Calculated properties

crystal	case	method	remark	result
zincblende zinc telluride	Ge dopant on a Zn site, net spin 1 μB at charge +1 and 0 μB at charge 0	DD-r2SCAN	such values missed their lab check	photoluminescence linewidth at 0 K for recombination of a conduction-band electron with the defect in charge state +1 0.16 eV; emission FWHM at 0 K for hole capture in charge state 0 0.14 eV
amorphous In-Ga-Zn oxide (In:Ga:Zn = 2:2:1)	O atom (bonded to 1 In, 1 Ga and 2 Zn; 3.36 Å from the defect) at interstitial H (charge +1; as a hydroxyl; nearest metals In at 2.7 Å, Zn at 2.9 Å, In at 3.0 Å, Zn at 3.0 Å and In at 3.0 Å)	LAK on r2SCAN geometries	such values missed their lab check; a learned potential made the glass; includes a lasting rearrangement of the glass	¹⁷O quadrupole coupling C_Q (eQV_zz/h) 3.09 MHz